Calculations on InIrRhZr (I$\bar{4}$m2) with DFT (LDA) yield a calculated bandgap of 0.00 eV. Calculations on AlBaGaS$_{4}$ (P4/nbm) with DFT-r2SCAN yield a calculated bandgap of 3.19 eV. With LAK, we obtain for AgIn$_{2}$LiSe$_{4}$ (I$\bar{4}$) a calculated bandgap of 1.62 eV. Calculations on tetragonal KN$_{3}$ (-3% uniaxial strain along [100]) with MS1 yield a calculated bandgap of 4.61 eV. Calculations on Ba$_{3}$Mg$_{2}$Zn (P4/mmm) with AM05 yield a calculated bandgap of 0.00 eV. With GLLB-SC, we obtain for cubic GaN (+3% shear strain between [110] and [001]) a calculated bandgap of 2.84 eV. Experimentally, unstrained GaN (zincblende, F-43m) has a band gap of 3.23 eV (298 K). With DFT-HSE06, we obtain for BaCaGa$_{4}$O$_{8}$ (Imm2) a calculated bandgap of 4.93 eV. With HISS, we obtain for AlGaHf (Pmma) a calculated bandgap of 0.00 eV. Calculations on HgPbS$_{2}$ (Amm2) (on the lattice of PbSnS2) with DFT-HSE06 (remark: doubtful: so small a gap may close between the k-points) yield a calculated bandgap of 0.04 eV. Calculations on Zr2AuAg (Pmmm) (on the lattice of Zr2AuZn) with DFT-r2SCAN yield a calculated bandgap of 0.00 eV. Calculations on 1T-HfS$_{2}$ (+1% uniaxial strain along [1-100]) with GW (G₀W₀@HSE06) yield a calculated bandgap of 2.17 eV. Measurements on unstrained HfS2 (P-3m1) find a band gap of 2.0 eV (indirect). With MS-B86bl, we obtain for Ag$_{2}$BC$_{2}$ (I4/mmm) (on the lattice of Mg2BC2) a calculated bandgap of 0.00 eV. With HISS, we obtain for ordered Ga$_{2}$Te$_{1.5}$Se$_{1.5}$ (P1) (at 8 GPa) a calculated bandgap of 1.90 eV. Calculations on MgS$_{6}$Zn$_{5}$ (P3m1) with evGW@r²SCAN yield a calculated bandgap of 4.20 eV. With rMS-RPBEl, we obtain for ScZr$_{3}$ (Pmm2) a calculated bandgap of 0.00 eV. Calculations on GeMgO$_{6}$Y$_{2}$ (R$\bar{3}$) with evGW@r²SCAN yield a calculated bandgap of 7.86 eV. Calculations on AgInSe$_{4}$Si (I$\bar{4}$) with RS-DDH yield a calculated bandgap of 2.27 eV. With MS-B86bl, we obtain for CN$_{2}$Nb$_{3}$Ti (Imm2) a calculated bandgap of 0.00 eV. With DD-RSH-CAM+SOC, we obtain for Br$_{3}$I$_{2}$NaTl$_{4}$ (C2/m) a calculated bandgap of 3.54 eV. With M11-L, we obtain for F$_{2}$FrK (R$\bar{3}$m) (-3.6% biaxial strain in the (0001) plane) a calculated bandgap of 5.82 eV. Calculations on CuNi$_{2}$ (P$\bar{3}$m1) with PBEsol+DMFT yield a calculated bandgap of 0.00 eV. With DFT (LDA), we obtain for Ga2SeSTe (Cc) a calculated bandgap of 1.61 eV. With DFT-r2SCAN, we obtain for Cu10AgAu (C2/m) a calculated bandgap of 0.00 eV. With DFT-PBEsol, we obtain for AgBaMg (I4/mmm) a calculated bandgap of 0.00 eV.